gaseous AuF3 (name: gold trifluoride) was studied in ωB97X-D3(BJ), where its shortest Au-F distance (center to ligand) equals 1.873 Å, its longest Au-F distance (center to ligand) equals 1.893 Å, its smallest F-Au-F angle equals 94 degrees and its largest F-Au-F angle equals 172 degrees.